DFT results

CH3O adsorbed on Ir(111) already carrying 7.8 CO adsorbates per square nanometre, surface cell area 1.03 nm² by RPBE//rev-vdW-DF2 (remark: the same calculation in rev-vdW-DF2 missed its lab check on clean surfaces; the layer rearranges into a higher form than its reference, and a lower one may exist) -> formation energy E_f with respect to gaseous CH4, H2O and H2 2.47 eV, change in E_ads with respect to the pristine surface (positive = less strongly bound) 0.49 eV
missing O atom near the interface of SiO2 with 4H-SiC(1-100), 2.0 Å into the amorphous SiO2 from interface 1, at a site bonded to 2 Si, Fermi level at the VBM of 4H-SiC, against O2 molecules by DFT (r2SCAN) (remark: one site in one model; the carrier is trapped on other atoms nearby; not checked against measurements) -> formation energy, charge state -1 8.13 eV
near-interface oxygen interstitial in a-Al2O3/ML-MoS2, 2.1 Å into the amorphous Al2O3 from interface 1, bonded to 1 Al + 1 O at charge +2, bonded to 2 Al + 1 H at charge -2, Fermi level at the VBM of monolayer MoS2, against O2 molecules by HSE06+D3(BJ) (remark: one site in one model; the defect moves or rebonds away from this site; not checked against measurements) -> formation energy, charge state -1 2.86 eV, formation energy, charge state -2 3.42 eV
near-interfacial O_i defect in an a-HfO2/a-SiO2 stack, 2.1 Å into the amorphous HfO2 from interface 2, bonded to 1 Hf + 1 Si at charge 0, bonded to 2 Hf + 1 Si at charge -2, Fermi level at the VBM of amorphous HfO2, against O2 molecules by HISS (remark: one site in one model; its depth differs with its charge; not checked against measurements) -> formation energy, charge state -2 5.25 eV
Rh(cod)Cp adsorbed on Rh(100), cod: 1,5-cyclooctadiene by rev-vdW-DF2 (remark: this method missed its lab check) -> formation energy (against Rh(cod)Cp(g)) -1.98 eV, formation energy, ΔE_form, using solid Rh, CH4 gas and H2 gas as references 11.95 eV
HfH(cyclo[CCHCHCHCH])Cp adsorbed on Hf/N-terminated HfN(100) by rev-vdW-DF2 (remark: this method missed its lab check) -> formation energy, ΔE_form, using solid Hf, CH4 gas and H2 gas as references 7.65 eV
N vacancy near the SiO2/polar-Al0.25Ga0.75N interfaces, 3.9 Å into the Al0.25Ga0.75N from interface 1, the metal face, (0001), of Al0.25Ga0.75N against SiO2, at a site bonded to 2 Al + 2 Ga, Fermi level at the VBM of Al0.25Ga0.75N, against N2 molecules by hybrid DFT (HSE06) (remark: one site in one model; not checked against measurements) -> formation energy, charge state -1 8.24 eV
near-interface Ga vacancy, SiO2 on (1-100) GaN, 1.5 Å into the GaN from interface 2, at a site bonded to 4 N, Fermi level at the VBM of GaN, against α-Ga by DFT (r2SCAN) (remark: one site in one model; the defect moves or rebonds away from this site; not checked against measurements) -> formation energy, charge state +3 6.89 eV, formation energy, charge state +2 7.08 eV, formation energy, charge state +1 7.15 eV
substitutional N on the O site in amorphous In-Zn-O (In:Zn = 1:2), at an O site that in the defect-free host had Zn at 1.94 Å, In at 2.17 Å, In at 2.17 Å and Zn at 2.32 Å, electron chemical potential at the CBM, atoms exchanged with ½N2 and ½O2 by hybrid DFT (HSE06) (remark: a learned potential made the glass; not checked against measurements, and a related check on crystals missed; a single hole may be bound too weakly; one site in one model) -> formation energy of the defect in the 0 charge state 4.68 eV
single O2 molecule in an interstitial position in amorphous 1:1 In-Zn oxide, at a site beside a void where it rests at charge 0 as a triplet O2 molecule, with O bonded to Zn at 2.30 Å, In at 2.46 Å, and O bonded to Zn at 2.47 Å, Fermi level at the conduction band minimum, against O2 gas by DD-PBE0 (remark: a learned potential made the glass; not checked against measurements, and a related check on crystals missed; without dispersion; one site in one model) -> formation energy of the defect in the -1 charge state 1.05 eV
a Ge vacancy near the interface of SiO2 on Si0.75Ge0.25(110) strained to Si, 2.8 Å into the Si0.75Ge0.25 from interface 1, at a site bonded to 4 Si, Fermi level at the VBM of Si0.75Ge0.25, against Ge by DFT (r2SCAN) (remark: one site in one model; the defect moves or rebonds away from this site; not checked against measurements) -> formation energy, charge state +2 4.45 eV
Ru(C2H4)F4 adsorbed on Al/Ru-terminated RuAl(110) by RPBE//rev-vdW-DF2 (remark: the same calculation in rev-vdW-DF2 missed its lab check; some starts fell apart, so it may be short-lived) -> formation energy w.r.t. Ru(s) + CH4(g) + HF(g) + H2(g) 2.07 eV
H/NiAl(110) (Al/Ni termination, Ni precoverage 22.4 nm⁻²), surface cell area 0.94 nm² by RPBE//rev-vdW-DF2 (remark: the same calculation in rev-vdW-DF2 missed its lab check on clean surfaces) -> E_form (ref. H2(g)) -0.46 eV, change in E_ads with respect to the pristine surface (positive = less strongly bound) -0.29 eV
Ga vacancy near the pseudomorphic Al0.5Ga0.5N/GaN(0001) interface, interface 1 between Ga-polar GaN (0001) and Al0.5Ga0.5N, 1.0 Å into the GaN, site with 4 N bonds, ε_F at VBM of GaN, α-Ga reference by hybrid DFT (HSE06) (remark: one site in one model; a broken-symmetry spin state; a hybrid's energy for a metal is a doubtful reference; not checked against measurements) -> formation energy, charge state +1 7.14 eV
CH3COH adsorbate on Pt(111) by RPBE//rev-vdW-DF2 (remark: the same calculation in rev-vdW-DF2 missed its lab check) -> formation energy E_f with respect to gaseous CH4, H2O and H2 2.21 eV
O vacancy holding one H in amorphous In-Ta oxide (In:Ta = 5:1), site mean, E_F set to the CBM, μ values = ½E(O2) and ½E(H2) by hybrid DFT (HSE06) (remark: a learned potential made the glass; not checked against measurements; single trapped electrons weren't searched, and may be lower in hybrids) -> formation energy of the defect in the +1 charge state 3.25 eV